At the PW6B95-D3(BJ)//ωB97X-D3(BJ) (ωB97X-V for some structures) level, the gas-phase protolysis Ru(Me-amd)2(CO)2 + (CH3)3CNH2 → Ru((CH3)3CNH)(Me-amd)(CO)2 + HMe-amd (HMe-amd: N,N'-dimethylacetamidine, Me-amd: N,N'-dimethylacetamidinate) (remark: the same calculation in ωB97M-V missed its lab check on transition metals' reaction enthalpies) shows a Δ$_r$H(298 K) of 106.9 kJ mol⁻¹. According to CCSD(T)//ωB97X-D3(BJ), the ligand-exchange pathway from RuF₅ + SiH(CH₃)₃ to RuHF₄ + SiF(CH₃)₃ in the gas phase (remark: not checked against measurements) has a Δ$_r$H(298 K) of -254.7 kJ mol⁻¹. According to r2SCAN-D4//ωB97X-D3(BJ), the reaction of In(CH$_3$)$_2$Cl with HCl to form In(CH$_3$)Cl$_2$ and CH$_4$ in the gas phase has a Δ$_r$H(298 K) of -135.0 kJ mol⁻¹. According to ωB97M-V//ωB97X-D3(BJ), the homogeneous gas reaction Al(CH$_3$)$_2$Cl + Br → Al(CH$_2$)(CH$_3$)Cl + HBr (abstraction by Br) has a Δ$_r$H(298 K) of 55.7 kJ mol⁻¹, a free enthalpy of reaction Δ$_r$G at 100 °C and 1 bar of 46.7 kJ mol⁻¹, a free enthalpy of reaction Δ$_r$G at 200 °C and 1 bar of 43.7 kJ mol⁻¹, a free enthalpy of reaction Δ$_r$G at 300 °C and 1 bar of 40.5 kJ mol⁻¹ and a free enthalpy of reaction Δ$_r$G at 400 °C and 1 bar of 37.2 kJ mol⁻¹. At the PBE0-D3(BJ)//ωB97X-D3(BJ) level, the gas-phase oxidative addition Rh(EtCp)(CO) + PH3 → RhH(EtCp)(PH2)(CO) (remark: the same calculation in ωB97M-V missed its lab check on transition metals' reaction enthalpies) shows a Δ$_r$H(298 K) of -181.0 kJ mol⁻¹. According to r2SCAN-D4//ωB97X-D3(BJ), the reaction of WCl$_4$I with HI to form WCl$_3$I$_2$ and HCl in the gas phase (remark: the same calculation in ωB97M-V missed its lab check on transition metals' reaction enthalpies; strong spin-orbit coupling is left out) has a Δ$_r$H(298 K) of 5.7 kJ mol⁻¹. According to PBE0-D3(BJ)//ωB97X-D3(BJ), the gas-phase oxidative addition Pt(acac)2 + CH3OH → PtH(CH3O)(acac)2 (acac: acetylacetonate) (remark: the same calculation in ωB97M-V missed its lab check on transition metals' reaction enthalpies) has a Δ$_r$H(298 K) of 93.5 kJ mol⁻¹. According to ωB97M-V//ωB97X-D3(BJ), the gas-phase ligand exchange SnCl$_2$ + CH$_3$C(O)OH → Sn(CH$_3$C(O)O)Cl + HCl has a Δ$_r$H(298 K) of -8.3 kJ mol⁻¹, a free enthalpy of reaction Δ$_r$G at 100 °C and 1 bar of 2.5 kJ mol⁻¹, a free enthalpy of reaction Δ$_r$G at 200 °C and 1 bar of 5.4 kJ mol⁻¹, a free enthalpy of reaction Δ$_r$G at 300 °C and 1 bar of 8.2 kJ mol⁻¹ and a free enthalpy of reaction Δ$_r$G at 400 °C and 1 bar of 11.0 kJ mol⁻¹. At the PBE0-D3(BJ)//ωB97X-D3(BJ) level, the gas-phase protolysis SiH3N(CH3)2 + CH3SH → SiH2(N(CH3)2)(SCH3) + H2 shows a Δ$_r$H(298 K) of -60.1 kJ mol⁻¹. According to PW6B95-D3(BJ)//ωB97X-D3(BJ), the reaction of SnCl$_4$ with HBr to form SnBrCl$_3$ and HCl in the gas phase has a Δ$_r$H(298 K) of -15.2 kJ mol⁻¹. According to PBE0-D3(BJ)//ωB97X-D3(BJ), the reaction of Mo(OH)$_2$Cl$_3$ with H$_2$O to form Mo(OH)$_3$Cl$_2$ and HCl in the gas phase (remark: the same calculation in ωB97M-V missed its lab check on transition metals' reaction enthalpies) has a Δ$_r$H(298 K) of 10.8 kJ mol⁻¹. According to PW6B95-D3(BJ)//ωB97X-D3(BJ), the gas-phase protolysis BCl(OCH3)2 + CH3OH → B(OCH3)3 + HCl has a Δ$_r$H(298 K) of -43.1 kJ mol⁻¹.